Computed values

crystal; space group; case; theory; remark; result; measured
ZrReS3Te; P3m1; -; AM05; -; density of states within about 0.2 eV of the Fermi level 0.889 states/eV per atom; -
VPt2Se4Te2; P-3m1; -; vdW-DF-cx; -; "density of states within about 0.2 eV of the Fermi level 0.506 states/eV per atom; spin polarisation near the Fermi level 69.68 %; largest spin moment on one atom 1.684 μB"; -
MgGeO2I2; Pmm2; -; PBE+D3(BJ); -; density of states within about 0.2 eV of the Fermi level 0.369 states/eV per atom; -
Ti2S3Se; P3m1; on the lattice of Mo2S3Se; rev-vdW-DF2; -; density of states within about 0.2 eV of the Fermi level 0.317 states/eV per atom; -
TaVH; Cm; under biaxial strain of +1.5% in the (001) plane, other dimensions fixed; rSCAN; -; "density of states within about 0.2 eV of the Fermi level 0.614 states/eV per atom; mean Fermi velocity 4.483 10⁵ m/s"; -
YSc; P-6m2; -; PBE; -; "density of states within about 0.2 eV of the Fermi level 1.956 states/eV per atom; mean Fermi velocity 2.362 10⁵ m/s"; -
SnReS2Se2; P2/m; -; LDA; -; density of states within about 0.2 eV of the Fermi level 0.581 states/eV per atom; -
ScGe2GaSe5; P3m1; -; rVV10; doubtful; density of states within about 0.2 eV of the Fermi level 0.114 states/eV per atom; -
K5NBr2; P4/mmm; at 0.5 GPa; PBE+D3; doubtful; density of states within about 0.2 eV of the Fermi level 0.176 states/eV per atom; -
CeAgCuGe2; I-4m2; +0.5% isotropic strain within the (001) plane; PBE; doubtful; "density of states within about 0.2 eV of the Fermi level 1.559 states/eV per atom; spin polarisation near the Fermi level 78.36 %"; -
RuCoAl2; P21; +3% biaxial strain in the (100) plane; r2SCAN; -; density of states within about 0.2 eV of the Fermi level 0.671 states/eV per atom; -
Zr2CSn MAX phase; P6_3/mmc; -; PBE; -; density of states within about 0.2 eV of the Fermi level 0.390 states/eV per atom; -
ferrite (Fe); -; -; LDA; -; "density of states within about 0.2 eV of the Fermi level 0.964 states/eV per atom; mean Fermi velocity 4.204 10⁵ m/s; spin polarisation near the Fermi level 40.91 %; largest spin moment on one atom 2.056 μB"; ordered moment 2.18 μB (for Fe, spin moment, 3d plus 4s, neutron diffraction)
VWN2; Pmn2_1; +3% isotropic strain within the (001) plane; rev-vdW-DF2; -; density of states within about 0.2 eV of the Fermi level 0.658 states/eV per atom; -
Th3Si2; P4/mbm; +2% isotropic strain within the (100) plane; r2SCAN+SOC; -; density of states within about 0.2 eV of the Fermi level 0.816 states/eV per atom; -
hcp Pd; P63/mmc; at 6 GPa; vdW-DF-cx; -; "density of states within about 0.2 eV of the Fermi level 2.206 states/eV per atom; mean Fermi velocity 2.355 10⁵ m/s"; -
RuCoGaAl; P4mm; -; TPSS; -; "density of states within about 0.2 eV of the Fermi level 0.558 states/eV per atom; mean Fermi velocity 3.770 10⁵ m/s"; -
Ga3Li; Pm-3m; -0.8% isotropic strain within the (111) plane; LDA; -; "density of states within about 0.2 eV of the Fermi level 0.328 states/eV per atom; energy relative to the unstrained cell 0.452 meV/atom; mean in-plane stress, positive in tension -0.673 GPa"; -
Na2Mn2AsP; P4mm; -; PBE; not the ground state; "density of states within about 0.2 eV of the Fermi level 0.617 states/eV per atom; spin polarisation near the Fermi level -7.41 %; largest spin moment on one atom 1.733 μB"; -
dhcp Al; -; -; PBEsol; -; "density of states within about 0.2 eV of the Fermi level 0.406 states/eV per atom; mean Fermi velocity 12.97 10⁵ m/s"; -
NiAl; R-3m; +1.6% strain along the [1-100] axis, no transverse cell relaxation; PBEsol; -; "density of states within about 0.2 eV of the Fermi level 0.394 states/eV per atom; mean Fermi velocity 6.437 10⁵ m/s; energy relative to the unstrained cell 2.089 meV/atom; uniaxial stress, positive in tension 3.606 GPa"; -
Ag7Cd; Cmmm; +2% isotropic strain within the (010) plane; revPBE; -; density of states within about 0.2 eV of the Fermi level 0.258 states/eV per atom; -
TiTaW; Imma; -3.6% uniaxial strain along [001]; MS2; -; density of states within about 0.2 eV of the Fermi level 0.887 states/eV per atom; -
Hf2TaS3Se3; P3m1; -2.4% biaxial strain in the (0001) plane; r2SCAN+rVV10; -; density of states within about 0.2 eV of the Fermi level 0.253 states/eV per atom; -